Computed values

compound & theory & remark & standard redox potential (vs. SHE) [V] \\
\hline
aqueous half-reaction [RuO4]⁻ + H2O + H⁺ + e⁻ ⇌ [RuO3(OH)(H2O)]⁻ & r²SCAN-D4/SMD//B3LYP-D4 with 12 explicit outer waters & the method's mean absolute error on like measurements is 0.30 V & 1.06 \\